Calculated properties

At the r²SCAN+rVV10 level, the etch step (*O)2SiF2 + CF3(g) → (*O)SiF2(CF3) + *O• (CF3• breaking the Si-O back bond, from the Si side) on amorphous SiO₂ with a surface F coverage of 4.1 nm⁻² (at a site with one Si that starts bonded to F at 1.56, F at 1.58, O at 1.60 and O at 1.61 Å, whose 1.61 Å bond breaks, 1.45 nm² cell) (remark: one patch of a glass that a learned potential made; one site of one small amorphous model; the surface is metastable, as it has a lower form) shows a ΔZPE‡ (relative to the adsorbed state) of -0.05 eV, a ΔZPE (separated reactants → TS) of -0.03 eV, a ZPE correction to the reactant adsorption energy of 0.03 eV and a ΔZPE of reaction, from isolated reactants to product of -0.01 eV. According to r²SCAN+rVV10, the etch step (*Si)2SiF2 + H2O(g) → (*Si)SiF2(OH) + *SiH (H2O breaking the Si-Si back bond; once the site has reacted with 1 HF) on Si(100) 2×1 with both atoms of every dimer bearing one H (1.18 nm² cell) has a zero-point energy correction to the activation barrier, relative to the adsorbed state of -0.03 eV, a ΔZPE of the transition state relative to the separated reactants of 0.03 eV, a zero-point correction to the adsorption energy before reaction of 0.06 eV and a ΔZPE of reaction (separated reactants → product) of 0.02 eV.